MgZnSe2 (space group R3m, #160), temperature: 300, mass of: Zn, mass: 300.0 by Boltzmann equation in r²SCAN+rVV10, with Zn's mass set to 300 -> orientation-averaged phonon thermal conductivity at room temperature from the Boltzmann transport equation using r²SCAN and a modified mass for one element 5.88 W/m-K, maximum directional κ_L at room temperature from the r2SCAN phonon Boltzmann transport equation with one element's mass modified 7.49 W/m-K, lattice thermal conductivity along the least conductive direction at room temperature (BTE, r2SCAN, one element's atomic mass modified) 2.66 W/m-K, r2SCAN-BTE phonon thermal conductivity anisotropy factor (highest/lowest direction) at room temperature after changing the atomic mass of one element 2.82, mean phonon thermal conductivity of the isotopically pure crystal at room temperature from the Boltzmann transport equation in r2SCAN, with the mass of one element altered 6.29 W/m-K, mean relative phonon linewidth at room temperature (BTE, r2SCAN, one element's mass changed) 0.85 %
Cu2BeSiS4 (space group I-4, #82) by TASK -> calculated E_g^dir − E_g (TASK) 0.00 eV
Zn2AlTaN4 (space group Pm, #6) by HSE -> calculated smallest valence-to-conduction band separation at the same k-point 2.69 eV, ρ 7.56 g/cc, ΔE vs. competing phases 153 meV/atom
SrAl4O7 (space group C2/c, #15) by r²SCAN -> shear modulus μ 53 GPa, Young modulus 137 GPa
β-NiB4O7 by harmonic phonons (r²SCAN+U, with PBEsol+U's Born charges) -> r2SCAN+U frequency of the lowest zone-center optical mode (imaginary reported as negative) 160 1/cm, max. phonon frequency at q = 0 (r2SCAN+U, without NAC) 1182 1/cm, lowest phonon frequency at cell-doubling wave vectors (r2SCAN+U, negative if imaginary) 152 1/cm, wavenumber of the largest imaginary mode at the r²SCAN+U level (written as negative, 0 if absent) 0 1/cm, maximum phonon frequency (r2SCAN+U) 1320 1/cm, r²SCAN+U mean phonon frequency ⟨ω⟩ 663 1/cm
Li4Al8Nb3VN16 (space group P21) by a switching path (energies and Berry phases in r²SCAN) -> intrinsic ferroelectric switching field E_sw 19.0 MV/cm
Sc5MoTcC7 (space group Amm2, #38), (010) surface by GGA-PBEsol -> surface energy 2.03 J m⁻²
CaInSn (space group P63mc, #186), (20-23) surface by r²SCAN -> surface energy 0.52 J m⁻²